| formula | system | theory | remark | integrated s spin density within the atom's PAW sphere [electrons] | p-projected spin density integrated over the atomic PAW sphere [electrons] | local d spin magnetization in the PAW sphere [electrons] |
|---|---|---|---|---|---|---|
| amorphous InGaZnO₄ generated with a cooling rate of 3 K/ps | In atom (neighbours O at 2.10, 2.12, 2.16, 2.23, 2.24 and 2.41 Å; nearest metal Zn at 2.95 Å; 4.71 Å from the defect) at an O vacancy (charge +1; the missing O was bonded to 1 Ga and 3 Zn; nearest metals Ga at 1.8 Å, Zn at 2.1 Å, Zn at 2.9 Å, Zn at 3.1 Å and Ga at 3.3 Å) | HSE06 on r²SCAN geometries | a learned potential made the glass; it may ionize in a larger cell; this form is never the stable one in HSE06 | 0.002 | 0.001 | 0.000 |